DFT results

compound & space group & method & result \\
\hline
Fe3(PO4)2(OH)3 & Pbcn & r2SCAN+U & nearest neighbours (H–O) 0.97 Å; nearest neighbours (P–O) 1.51 Å; nearest neighbours (Fe–O) 1.91 Å \\
Sc4Nb2Ga3C3 & C2/c & r2SCAN & nearest neighbours (Nb–C) 2.13 Å; nearest neighbours (Sc–C) 2.31 Å; nearest neighbours (Ga–Ga) 2.70 Å \\
CoNi3Rh3 & P6_3/m & r2SCAN & nearest neighbours (Ni–Ni) 2.49 Å; nearest neighbours (Ni–Rh) 2.53 Å; nearest neighbours (Co–Rh) 2.59 Å \\
Fr2EuAgF6 & Fm-3m & r2SCAN & nearest neighbours (Eu–F) 2.24 Å; nearest neighbours (Ag–F) 2.44 Å; nearest neighbours (Fr–F) 3.31 Å \\